{"formula": "freestanding Hf0.5Zr0.5O2 membrane with (001) faces and 6 cation layers, derived from the polar oIII polymorph (Pca2_1)", "case": "polar axis c, Hf and Zr in alternate planes, 1×2 cell, with 2 × (OH⁻ added on the positive face and H⁺ added on the negative face), doped with 2 Lu for Hf and 1 O vacancy per 53 Å² cell, dopants in the outermost cation layer at the polarization's negative face", "xc": "one-shot HSE06 on r2SCAN+rVV10 orbitals and geometries", "remark": "the same calculation in r2SCAN+rVV10 missed its lab check; includes a rearrangement of a face with the dopants in the middle", "energy change on moving Lu from the film's middle to the site, negative if favorable [eV per Lu]": -0.148}